At the DFT-PBEsol level, RbCsAg3AuP2 [Cm] (remark: doubtful) shows a mean clamped-ion dielectric constant of 9.222 and a directionally averaged long-wavelength refractive index of 3.037. According to DFT (r2SCAN), ordered NaAgCl1.5Br0.5 [P4/mmm] has a mean clamped-ion dielectric constant of 3.553 and a directionally averaged long-wavelength refractive index of 1.885.